compound & symmetry & case & theory & result \\
\hline
SrNiCuZn & R3m & Al substituting for Zn, 1 in 8 & vdW-DF2 & electronic DOS in a window of about ±0.4 eV centered on the Fermi energy 0.489 states/eV per atom \\
Ga$_6$Ni$_4$Ba & P-6m2, No. 187 & neutral Ga-site vacancy (V$_\text{Ga}$) (12-fold site), calculated in a cell of 33 atoms & r2SCAN & electronic DOS in a window of about ±0.4 eV centered on the Fermi energy 0.458 states/eV per atom \\
Cu$_4$PtLa & F-43m, No. 216 & - & MS1 & electronic DOS in a window of about ±0.4 eV centered on the Fermi energy 0.454 states/eV per atom \\
B2 PdAl & Pm-3m & - & WC & electronic DOS in a window of about ±0.4 eV centered on the Fermi energy 0.320 states/eV per atom \\
Ga$_{11}$Ti$_5$ & P4mm, No. 99 & Mo dopant on a Ti site (Mo$_\text{Ti}$) (site 1 of 5), doped with 10% molybdenum & HSE06 & electronic DOS in a window of about ±0.4 eV centered on the Fermi energy 0.304 states/eV per atom \\
Hf$_3$S$_4$Te$_2$ & P-3m1, No. 164 & neutral Te-site vacancy (V$_\text{Te}$), calculated in a cell of 36 atoms & rev-vdW-DF2 & electronic DOS in a window of about ±0.4 eV centered on the Fermi energy 0.291 states/eV per atom \\
CrGaAl2 & I4/mmm & - & PBEsol & electronic DOS in a window of about ±0.4 eV centered on the Fermi energy 0.373 states/eV per atom; maximum atom-resolved spin moment 1.657 Bohr magnetons \\
Pb$_2$Zr$_6$O & P4/mnc, No. 128 & - & BEEF-vdW & electronic DOS in a window of about ±0.4 eV centered on the Fermi energy 0.735 states/eV per atom \\
Sn$_2$Pd$_9$Hf & P4/mmm, No. 123 & neutral Pd-site vacancy (V$_\text{Pd}$) (site 3 of 4), calculated in a cell of 24 atoms & LDA & electronic DOS in a window of about ±0.4 eV centered on the Fermi energy 0.274 states/eV per atom \\
La$_8$As$_3$PS$_4$ & R-3m, No. 166 & - & PBEsol & electronic DOS in a window of about ±0.4 eV centered on the Fermi energy 0.388 states/eV per atom \\
SnAgAu$_6$ & P-6m2, No. 187 & neutral H interstitial (H$_\text{i}$), calculated in a cell of 24 atoms & SOGGA11 & electronic DOS in a window of about ±0.4 eV centered on the Fermi energy 0.287 states/eV per atom \\
MoWTa$_2$S$_8$ & P3m1, No. 156 & - & rev-vdW-DF2 & electronic DOS in a window of about ±0.4 eV centered on the Fermi energy 0.329 states/eV per atom \\
Mg3Y3PtPd2 & P31m & - & HSE06 & electronic DOS in a window of about ±0.4 eV centered on the Fermi energy 0.598 states/eV per atom \\
V$_2$Zr$_2$HfN$_5$ & R-3m, No. 166 & neutral Hf-site vacancy (v$_\text{Hf}$), calculated in a cell of 40 atoms & PBEsol & electronic DOS in a window of about ±0.4 eV centered on the Fermi energy 0.391 states/eV per atom; total magnetization of the cell 0.001 Bohr magnetons; maximum atom-resolved spin moment 0.001 Bohr magnetons \\
GaRu$_3$Ti$_2$ & P-3m1, No. 164 & Ge dopant on a Ga site (Ge$_\text{Ga}$), 1/6 substitution & r2SCAN+SOC & electronic DOS in a window of about ±0.4 eV centered on the Fermi energy 0.489 states/eV per atom \\
AgPt$_9$V$_2$ & P4/mmm, No. 123 & Ir dopant on a Pt site (Ir$_\text{Pt}$) (site 1 of 4), 1/18 substitution & PBEsol & electronic DOS in a window of about ±0.4 eV centered on the Fermi energy 1.009 states/eV per atom; spin polarization ratio near the Fermi energy 22.44 %; maximum atom-resolved spin moment 0.515 Bohr magnetons \\